Q: What does r2SCAN+rVV10 with HSE06 band edges give for the point defect Se_S in Cd2 Mg1 S1 Se2 in Cmc2_1 (in the growth limit that most favours this defect) (remark: Its formation energy is below zero at every Fermi level, so either the crystal takes up this defect in bulk, or a competing phase that would limit it isn't listed)?
A: The formation energy with Fermi level in mid gap is -0.22 eV.

Q: What does r2SCAN+rVV10 with HSE06 band edges give for the point defect N_S in Ba1 S3 Te1 in Pnma (8d site (0.12, 0.51, 0.84), growth conditions most favorable to the defect)?
A: The formation energy with Fermi level in mid gap is 3.49 eV.